First-principles data

Crystal & Symmetry & System & Functional & Remark & Result \\
\hline
monoclinic Na$_4$AuIBrCl & P2/m & +1.6% strain applied along the [001] axis & LDA & - & energy relative to the unstrained cell 0.507 meV/atom; uniaxial stress, positive in tension 0.416 GPa \\
LiBiS2 & R-3m & -0.75% biaxial strain in the (0001) plane & r2SCAN+D4 & - & energy relative to the unstrained cell 0.887 meV/atom; mean in-plane stress, positive in tension -0.860 GPa \\
rock-salt InSe & Fm-3m & +2.25% biaxial strain in the (001) plane & PBEsol & doubtful: the k-mesh, or the interpolation on it, may be too coarse & energy relative to the unstrained cell 6.530 meV/atom; mean in-plane stress, positive in tension 1.582 GPa \\
monoclinic Pb$_2$Cd$_2$SSe$_3$ & Pm & strained +1.2% in shear between [001] and [010] & rev-vdW-DF2 & - & energy relative to the unstrained cell 0.265 meV/atom; shear stress 0.271 GPa \\
monoclinic Pd$_5$Sn & C2/m & +3% equibiaxial strain in (010), other strain components zero & PET-OMat-S (machine-learned potential) & - & energy relative to the unstrained cell 26.26 meV/atom; mean in-plane stress, positive in tension 8.038 GPa \\
orthorhombic Ge$_2$SiC & Pmm2 & +3% equibiaxial strain in (001), other strain components zero & PBEsol & doubtful: the k-mesh, or the interpolation on it, may be too coarse & energy relative to the unstrained cell 20.63 meV/atom; mean in-plane stress, positive in tension 6.640 GPa \\
tetragonal FeCoNi$_2$ & P4/mmm & +2% equibiaxial strain in (001), other strain components zero & MEAM (force field) & - & energy relative to the unstrained cell 11.88 meV/atom; mean in-plane stress, positive in tension 8.019 GPa \\
NiAs-type SnCu & P6$_3$/mmc & biaxially strained by -1.2% in the (10-10) plane & HSE06 & - & energy relative to the unstrained cell 2.511 meV/atom; mean in-plane stress, positive in tension -1.723 GPa \\